Y5Cu2Te2 (space group Cmce, orthorhombic) was studied in r²SCAN+rVV10, where its ΔEf equals -0.80 eV/atom.
Within r2SCAN, Ge3Te4 (space group P1, triclinic) is found to have a ΔEf of 0.02 eV/atom.
ZrCoSn (space group P-62m, hexagonal) was studied in r2SCAN, where its ΔEf equals -0.44 eV/atom.
Y2Mo4O15 (space group P21/c, monoclinic) was studied in r2SCAN, where its ΔEf equals -2.61 eV/atom.
Zr3Mn4Ge4 (space group Immm, orthorhombic) was studied in r2SCAN, where its ΔEf equals -0.57 eV/atom.
NbSb6O12 (space group R-3, rhombohedral) was studied in r2SCAN, where its ΔEf equals -1.59 eV/atom.
Y6TeO12 (space group R-3, rhombohedral) was studied in HSE06, where its ΔEf equals -3.25 eV/atom.
Within r²SCAN+rVV10, Ho2CdS4 (space group Fd-3m, cubic) is found to have a ΔEf of -1.96 eV/atom.
Ag2ZnGeTeS3 (space group Cm) was studied in r2SCAN, where its ΔEf equals -0.37 eV/atom.
Within r2SCAN, Pd2GaSb (space group P21/m) (no spin) is found to have a ΔEf of -0.49 eV/atom.
YMgTl (space group P63/mmc, hexagonal) was studied in r2SCAN, where its ΔEf equals -0.39 eV/atom.
Within r2SCAN, Ti5FeCo6 (space group Immm, orthorhombic) is found to have a ΔEf of -0.36 eV/atom.
RbLiZnTe2 (space group I-4m2) was studied in r²SCAN+rVV10, where its ΔEf equals -1.01 eV/atom.
Within r2SCAN, NaGaP (space group P-3m1, trigonal) is found to have a ΔEf of -0.41 eV/atom.
Within r2SCAN, Ca2Pd3Au (space group R-3m, rhombohedral) is found to have a ΔEf of -0.75 eV/atom.
Within r²SCAN+rVV10, C6O3N6 (space group P21) is found to have a ΔEf of 0.30 eV/atom.